PET-OMat-S (machine-learned potential) gives ZnSnSeTe (R3m) a C11 of 58.48 GPa, a C12 of 27.50 GPa, a C13 of 3.47 GPa, a C33 of 4.39 GPa and a C44 of -3.55 GPa. MACE-MPA-0 (machine-learned potential) predicts that intermetallic CoMo (Pm-3m) (remark: not the ground state) has a C11 of 131.8 GPa, a C12 of 272.3 GPa and a C44 of 80.71 GPa. PBE predicts that ZrSiC₂ (P6₃mc) (remark: doubtful: the cell is unstable against strain in DFT) has a C11 of 176.4 GPa, a C12 of 181.6 GPa, a C13 of 88.86 GPa, a C33 of 341.8 GPa and a C44 of 5.75 GPa. MACE-MPA-0 (machine-learned potential) gives Pt2GeSi (P4/mmm) a C11 of 120.2 GPa, a C12 of 142.9 GPa, a C13 of 115.0 GPa, a C33 of 147.6 GPa and a C44 of -23.55 GPa.